We ran PBEsol on a Sb-for-Sn substitution (next to 1 Ge, 1 Si and 2 Sn) in SnGe₂Si₄ (space group P1) (1 in 4) and found that its density of states within about 0.4 eV of the Fermi level is 0.198 states/eV per atom.